DFT results

Calculations on a neutral oxygen interstitial defect (O_i) in AgPd14Sc [No. 123] (supercell of 32 atoms) with r2SCAN yield a maximum atomic displacement in the host lattice of 0.278 Å.
With r2SCAN, we obtain for a neutral H interstitial in GaAl6As7 [I-4m2] (28-atom cell) a maximum atomic displacement in the host lattice of 0.217 Å.
Calculations on a neutral native niobium interstitial (Nb_i) in Nb2PdSe6 [No. 12] (supercell of 27 atoms) with r²SCAN+rVV10 yield a maximum atomic displacement in the host lattice of 2.076 Å.
Calculations on a neutral H interstitial in KTaO3 [Pm-3m] (40-atom cell) with r2SCAN yield a maximum atomic displacement in the host lattice of 0.157 Å.